First-principles data

compound & space group & system & method & result \\
\hline
Zr$_{4}$CoSi$_{4}$ & C2/m & - & OFR2 & density of states N(E) averaged over approximately E$_{F}$ ± 0.2 eV 0.402 states/eV per atom \\
Hf$_{3}$Fe$_{4}$Al & R$\bar{3}$m & - & r²SCAN & density of states N(E) averaged over approximately E$_{F}$ ± 0.2 eV 0.645 states/eV per atom; Hill-averaged shear modulus G$_{H}$ 104.3 GPa; E$_{Hill}$ 263.7 GPa; c$_{11}$ 319.3 GPa; c$_{12}$ 110.4 GPa; c$_{13}$ 127.4 GPa \\
SiBiS & C2/m & on the lattice of GeBiS & rev-vdW-DF2 & density of states N(E) averaged over approximately E$_{F}$ ± 0.2 eV 0.163 states/eV per atom \\
Ti2SnN & P63/mmc & - & LDA & density of states N(E) averaged over approximately E$_{F}$ ± 0.2 eV 0.763 states/eV per atom \\